Calculated properties

[DD-PBE0] B substituting for Si at the Σ9 (221)[1-10] symmetric tilt grain boundary in diamond-cubic Si, charge -1, one solute atom per 1.33 nm² (remark: not checked against measurements; no finite-size charge correction): segregation energy at the most stable site, relative to a substitutional site in bulk Si (negative = favorable segregation) = -0.18 eV